First-principles data

We ran HSE06 ΔSCF on r2SCAN geometries on an In atom (neighbours O at 2.05, 2.07, 2.18, 2.19 and 2.23 Å; nearest metal In at 3.14 Å; 2.35 Å from the defect) at an O vacancy (charge +2; the missing O was bonded to 3 In; nearest metals In at 2.3 Å, In at 2.4 Å, In at 3.0 Å, Ga at 3.5 Å and In at 3.6 Å) in a-InGaZnO4 (low density, 5.53 g/cc) (remark: not checked against measurements; a learned potential made the glass; includes a lasting rearrangement of the glass; without the cell's charged background, about 0.2 eV higher per unit of positive charge) and found that its core-level In 3d binding-energy shift (relative to its element's mean in the defect-free film) is 0.14 eV.

We ran LAK ΔSCF on r2SCAN geometries on an In atom (neighbours O at 2.07, 2.07, 2.20, 2.23, 2.35 and 2.38 Å; nearest metal Zn at 3.21 Å; 2.74 Å from the defect) at interstitial H (charge +1; as a hydroxyl; nearest metals In at 2.6 Å, Zn at 2.6 Å, In at 2.7 Å, In at 3.1 Å and In at 3.2 Å) in amorphous oxide of In and Zn in the atomic ratio 2:1 (remark: not checked against measurements; a learned potential made the glass; includes a lasting rearrangement of the glass; without the cell's charged background, about 0.2 eV higher per unit of positive charge) and found that its core-level In 3d binding-energy shift (relative to its element's mean in the defect-free film) is -0.04 eV.

When a metal with a share of the trapped electrons at an O vacancy holding one H (charge -1; with two electrons trapped on metals) in amorphous In-Ga-Zn oxide (In:Ga:Zn = 5:1:6) is calculated with LAK ΔSCF on r2SCAN geometries (remark: not checked against measurements; a learned potential made the glass; without the cell's charged background, about 0.2 eV higher per unit of positive charge; most sites may ionize in a larger cell; some sites aren't minima in HSE06; some sites include a lasting rearrangement of the glass; most sites are probably less stable than at charge +1), the core-level In 3d binding-energy shift (relative to its element's mean in the defect-free film, mean over 14 sites where that is In) is -0.36 eV, the core-level In 3d binding-energy shift (relative to its element's mean in the defect-free film, lowest of 14 sites where that is In) is -0.77 eV, the core-level In 3d binding-energy shift (relative to its element's mean in the defect-free film, highest of 14 sites where that is In) is -0.02 eV, the core-level In 3d binding-energy shift (relative to its element's mean in the defect-free film, mean over the 4 sites where it's bonded to 3 O) is -0.27 eV, the core-level In 3d binding-energy shift (relative to its element's mean in the defect-free film, mean over the 4 sites where it's bonded to 3 O and 1 H) is -0.39 eV and the core-level In 3d binding-energy shift (relative to its element's mean in the defect-free film, mean over the 5 sites where it's bonded to 4 O) is -0.37 eV.

We ran LAK ΔSCF on r2SCAN geometries on an In atom (neighbours O at 2.11, 2.13, 2.15 and 2.19 Å; H at 1.83 Å; nearest metal Ga at 3.09 Å; 1.83 Å from the defect) at an O vacancy holding one H (charge +1; as H on metal; the missing O was bonded to 1 In and 3 Ga; nearest metals Ga at 2.1 Å, Ga at 2.1 Å, In at 2.2 Å, Ga at 2.4 Å and Ga at 3.2 Å) in amorphous oxide of In and Ga in the atomic ratio 1:2 (remark: not checked against measurements; a learned potential made the glass; without the cell's charged background, about 0.2 eV higher per unit of positive charge) and found that its core-level In 3d binding-energy shift (relative to its element's mean in the defect-free film) is 0.26 eV.

When an In atom (neighbours O at 2.07, 2.07, 2.12, 2.16 and 2.23 Å; nearest metal In at 3.07 Å; 2.5 Å from the defect) at an O vacancy (charge +2; the missing O was bonded to 2 In, 1 Ga and 1 Zn; nearest metals Zn at 2.1 Å, In at 2.5 Å, In at 2.5 Å, Ga at 2.7 Å and In at 3.5 Å) in amorphous In-Ga-Zn oxide (In:Ga:Zn = 3:1:1) is calculated with r2SCAN ΔSCF (remark: not checked against measurements; a learned potential made the glass; includes a lasting rearrangement of the glass; without the cell's charged background, about 0.2 eV higher per unit of positive charge), the core-level In 3d binding-energy shift (relative to its element's mean in the defect-free film) is 0.10 eV.

When an In atom (with a share of the trapped electrons; neighbours O at 2.14, 2.15, 2.17, 2.18 and 2.27 Å; nearest metal In at 3.12 Å; 2.39 Å from the defect) at an O vacancy (charge 0; the missing O was bonded to 3 In; nearest metals In at 1.9 Å, In at 2.4 Å, In at 3.1 Å, In at 3.7 Å and In at 3.8 Å) in amorphous In2O3 (a-In2O3) is calculated with LAK ΔSCF on r2SCAN geometries (remark: not checked against measurements; a learned potential made the glass; the structure isn't a minimum in HSE06; it may ionize in a larger cell; includes a lasting rearrangement of the glass), the core-level In 3d binding-energy shift (relative to its element's mean in the defect-free film) is -0.18 eV.

We ran r2SCAN ΔSCF on P on In's site in zinc-blende InP (space group F-43m) (charge 0, atom: In with 4 P at 2.52 to 2.58 Å, 4.1 Å from the defect) (remark: such values missed their lab check, which had only other elements; one k-point can split like atoms by about 0.3 eV) and found that its core-level In 3d binding-energy shift (relative to the perfect crystal) is -0.25 eV, its initial-state part of the In 3d shift (relative to the perfect crystal) is -0.25 eV and its final-state (screening) part of the In 3d shift (relative to the perfect crystal) is 0.00 eV.

We ran HSE06 ΔSCF on r2SCAN geometries on an In atom (with a share of the trapped electrons; neighbours O at 2.16, 2.18, 2.20, 2.22 and 2.33 Å; nearest metal Zn at 3.13 Å; 1.8 Å from the defect) at an O vacancy (charge 0; the missing O was bonded to 2 In and 1 Ga; nearest metals In at 1.7 Å, In at 1.8 Å, Ga at 2.4 Å, In at 3.0 Å and Ga at 3.4 Å) in In-Ga-Zn oxide (amorphous, 3:2:1 metal atomic ratio) (remark: not checked against measurements; a learned potential made the glass) and found that its core-level In 3d binding-energy shift (relative to its element's mean in the defect-free film) is -0.40 eV.

When an In atom (with a share of the trapped electrons; neighbours O at 2.15, 2.15, 2.20 and 2.54 Å; nearest metal Ga at 2.84 Å; 1.81 Å from the defect) at an O vacancy (charge 0; the missing O was bonded to 2 In and 1 Ga; nearest metals Ga at 1.5 Å, In at 1.8 Å, In at 2.5 Å, Ga at 3.4 Å and Zn at 3.5 Å) in amorphous In-Ga-Zn oxide (In:Ga:Zn = 3:1:2) is calculated with LAK ΔSCF on r2SCAN geometries (remark: not checked against measurements; a learned potential made the glass), the core-level In 3d binding-energy shift (relative to its element's mean in the defect-free film) is 0.05 eV.

When an In atom (with a share of the trapped electrons; neighbours O at 2.12, 2.14, 2.16 and 2.27 Å; nearest metal In at 2.86 Å; 4.28 Å from the defect) at interstitial H (charge -1; as a hydroxyl; nearest metals Ga at 2.4 Å, Ga at 2.5 Å, In at 2.7 Å, Ga at 2.8 Å and In at 3.0 Å) in amorphous oxide of In and Ga in the atomic ratio 3:1 is calculated with HSE06 ΔSCF on r2SCAN geometries (remark: not checked against measurements; a learned potential made the glass; it may ionize in a larger cell; metals trap two of the electrons, and in HSE06 such forms are almost never as stable as charge +1; includes a lasting rearrangement of the glass; without the cell's charged background, about 0.2 eV higher per unit of positive charge), the core-level In 3d binding-energy shift (relative to its element's mean in the defect-free film) is -0.22 eV.

We ran r2SCAN ΔSCF on an In atom (with a share of the trapped electrons; neighbours O at 2.04, 2.42 and 2.43 Å; H at 2.35 Å; nearest metal In at 2.82 Å; 2.22 Å from the defect) at an O vacancy holding one H (charge -1; as H on metal; the missing O was bonded to 1 In and 3 Zn; nearest metals Zn at 1.8 Å, Zn at 2.1 Å, In at 2.2 Å, Zn at 2.4 Å and Zn at 3.3 Å) in amorphous oxide of In and Zn in the atomic ratio 1:1 (remark: not checked against measurements; a learned potential made the glass; it may ionize in a larger cell; metals trap two of the electrons, and in HSE06 such forms are almost never as stable as charge +1; without the cell's charged background, about 0.2 eV higher per unit of positive charge) and found that its core-level In 3d binding-energy shift (relative to its element's mean in the defect-free film) is -0.09 eV.

When an In atom (with a share of the trapped electrons; neighbours O at 2.16, 2.16, 2.22 and 2.24 Å; nearest metal Ga at 2.92 Å; 2.13 Å from the defect) at an O vacancy (charge 0; the missing O was bonded to 1 In and 2 Ga; nearest metals Ga at 2.0 Å, In at 2.1 Å, Ga at 2.3 Å, In at 2.4 Å and In at 3.2 Å) in amorphous oxide of In and Ga in the atomic ratio 2:1 is calculated with HSE06 ΔSCF on r2SCAN geometries (remark: not checked against measurements; a learned potential made the glass), the core-level In 3d binding-energy shift (relative to its element's mean in the defect-free film) is -0.29 eV.